[the study of adsorption in HSE06+D4 (starting from r2SCAN's structures)] Hf₆N₅(021) surface [C2/m, No. 12]: adsorption energy of hydrogen from HSE06 with the D4 dispersion correction = -1.44 eV
[the study of adsorption in HSE06+D4 (starting from r2SCAN's structures)] Pd₃Ge₂(130) surface [Cmcm, No. 63]: adsorption energy of hydrogen from HSE06 with the D4 dispersion correction = -0.35 eV, adsorption energy of sulfur from HSE06 with the D4 dispersion correction = -0.64 eV, E_ads(H) − E_ads(S) (HSE06+D4) = 0.29 eV
[the study of adsorption in HSE06+D4 (starting from r2SCAN's structures)] Pd₂Pt₃(105) surface [I4/mmm, No. 139]: adsorption energy of hydrogen from HSE06 with the D4 dispersion correction = -0.72 eV, HSE06-D4 adsorption energy of CO = -2.08 eV, difference in adsorption energies (H minus CO) at the HSE06-D4 level = 1.36 eV
[the study of adsorption in HSE06+D4 (starting from r2SCAN's structures)] CuGa₃As₂Se₂(001) surface [P-4m2, No. 115]: adsorption energy of hydrogen from HSE06 with the D4 dispersion correction = 1.40 eV